Calculated properties

Pb2Mn2CrO9 (P-1), (012) surface by r2SCAN+U → surface energy γ 0.64 J/m^2
Y4N3 (R-3m), (01-18) surface by r2SCAN+rVV10 → surface energy γ 1.28 J/m^2
orthorhombic InScTe<sub>3</sub> (Cmc2<sub>1</sub>), (0 1 0) slab by r²SCAN → surface energy γ 0.03 J/m^2
LiCaP (Pnma), (112) surface by r²SCAN → surface energy γ 0.97 J/m^2
B2 ScCd (Pm-3m), (211) surface by r²SCAN → surface energy γ 1.33 J/m^2
AlB2-type MgB2 (P6/mmm), (11-22) surface by r²SCAN → surface energy γ 1.99 J/m^2
wurtzite-derived Mg<sub>2</sub>PN<sub>3</sub>, (1 0 0) slab by r²SCAN → surface energy γ 1.52 J/m^2
monoclinic AgGe<sub>3</sub>Te<sub>4</sub> (Pm), (1 0 -2) slab by r²SCAN → surface energy γ 0.25 J/m^2
orthorhombic CuSc<sub>3</sub>Si<sub>2</sub> (Pnma), (1 0 1) slab by r2SCAN+rVV10 → surface energy γ 1.60 J/m^2
orthorhombic LiB<sub>6</sub>C (Amm2), (1 3 1) slab by r²SCAN (remark: may be polar) → surface energy γ 3.13 J/m^2
hexagonal GaZnGd (P6<sub>3</sub>/mmc), (10-13) slab by r²SCAN → surface energy γ 1.24 J/m^2
orthorhombic Cu<sub>4</sub>Ba<sub>3</sub>As<sub>4</sub> (Immm), (1 2 1) slab by r²SCAN → surface energy γ 0.48 J/m^2
orthorhombic RbPO<sub>2</sub>F<sub>2</sub> (Pnma), (2 1 1) slab by r²SCAN → surface energy γ 0.17 J/m^2
monoclinic NbRbS<sub>5</sub> (P2<sub>1</sub>/c), (1 0 0) slab by r²SCAN → surface energy γ 0.10 J/m^2
MgHfIr2 (Fm-3m), (210) surface by r²SCAN → surface energy γ 2.57 J/m^2
Ce11O20 (P-1), (112) surface by r²SCAN → surface energy γ 0.81 J/m^2
FeCo4Al3 (Im-3m), (211) surface by r²SCAN → surface energy γ 2.69 J/m^2
trigonal HgAs<sub>2</sub> (P-3m1), (0001) slab by r2SCAN+D4 → surface energy γ 0.16 J/m^2
hexagonal ZnNi<sub>3</sub>Mg<sub>2</sub> (P6<sub>3</sub>/mmc), (0001) slab, ISPIN = 1 by r²SCAN → surface energy γ 1.60 J/m^2
cubic Fe<sub>13</sub>Ge<sub>3</sub> (Pm-3m), (1 0 0) slab by r²SCAN → surface energy γ 1.86 J/m^2
orthorhombic RhYGe<sub>2</sub> (Immm), (1 0 3) slab by r²SCAN → surface energy γ 1.23 J/m^2
Li2BaPb3 (P6/mmm), (11-21) surface by r²SCAN → surface energy γ 0.48 J/m^2
arsenopyrite-type FeAsTe, (1 0 0) slab, ISPIN = 1 by r²SCAN → surface energy γ 0.82 J/m^2
RbK2Ho(PO4)2 (P-3m1), (0001) surface by r²SCAN (remark: may be polar) → surface energy γ 0.85 J/m^2
CuInTeS (I212121), (011) surface by r2SCAN+rVV10 → surface energy γ 0.49 J/m^2
Sc2Pd3Ga (P-3m1), (10-14) surface by r²SCAN → surface energy γ 1.23 J/m^2
orthorhombic Sn<sub>2</sub>ZrSe<sub>4</sub> (Pbam), (2 1 0) slab by r2SCAN+rVV10 → surface energy γ 0.21 J/m^2
DyCuOSe (P4/nmm), (102) surface by r2SCAN+rVV10 → surface energy γ 0.90 J/m^2
cubic Ru<sub>3</sub>Si<sub>7</sub> (Im-3m), (1 1 1) slab by r²SCAN → surface energy γ 1.29 J/m^2
monoclinic YSb<sub>3</sub>S<sub>6</sub> (P2<sub>1</sub>/m), (1 0 0) slab by r2SCAN+rVV10 → surface energy γ 0.28 J/m^2
rhombohedral In<sub>5</sub>CaO<sub>8</sub> (R-3m), (01-15) slab by r²SCAN (remark: perhaps lowered by a distortion) → surface energy γ 0.81 J/m^2
trigonal Al<sub>3</sub>Mn<sub>4</sub>Ti<sub>2</sub> (P-3m1), (10-12) slab by r²SCAN → surface energy γ 1.90 J/m^2